Simulation summary

r2SCAN run on N on Si's site with added H near the interface of SiO2 on Si0.75Ge0.25(001) strained to Si, d_int = 3.8 Å (in Si0.75Ge0.25, from interface #1) (remark: one site in one model; shallow levels aren't counted; the passivant doesn't stay bonded at the defect) finished: stable charge across the gap of Si0.75Ge0.25 = 0.00 e